Formula & Case & Functional & Remark & Minimum interatomic distance between Mo of the adsorbed molecule and O of the inhibitor layer [angstrom] & Vertical distance of the precursor's Mo above the undisturbed layer's highest heavy atom [angstrom] & net QTAIM (Bader) charge of the adsorbed species [e] \\
\hline
amorphous Al$_{2}$O$_{3}$ surface with an OH density of 7.2 nm⁻² & MoO2Br2 adsorbed on a full inhibitor layer of acetic acid (bound by AcOH + OH* → C2H3O2* + H2O; 5.4 per nm²), less one molecule per cell,, cell footprint 1.11 nm² & r2SCAN+rVV10 & one patch of a glass that a learned potential made; the reference layer relaxed to a lower form; the slab has a lower form & 2.14 & -0.7 & -0.13 \\